Computed values

When perovskite-type BaTiO<sub>3</sub> in which bismuth replaces 2 of the barium atoms and scandium replaces 2 of the titanium atoms in 8 formula units (single SQS, zero stress, space group Cm, pseudocubic a ≤ b ≤ c) is calculated with PBEsol on r2SCAN+rVV10 geometries (remark: not checked against measurements), the avg. Bi Born effective charge (BEC, aa component) is 4.60 e, the mean Born charge of bismuth in the b direction is 4.60 e, the mean bismuth Born dynamical charge along c is 3.65 e, the avg. Ba Born effective charge (BEC, aa component) is 2.89 e, the mean Born charge of barium in the b direction is 2.89 e and the mean barium Born dynamical charge along c is 2.75 e.